r2SCAN+rVV10 predicts that a free-standing (111) slab of monoclinic (P21/c) Hf0.5Zr0.5O2 with 3 cation layers (Hf planes alternating with Zr planes, no capping or adsorbates) (remark: not checked against measurements) has a surface stress along the cell's 7.29 Å edge (positive if tensile) of 4.63 N/m, a surface stress perpendicular to the cell's 7.29 Å edge (positive if tensile) of 2.07 N/m and a magnitude of the shear surface stress along the cell's 7.29 Å edge of 1.31 N/m.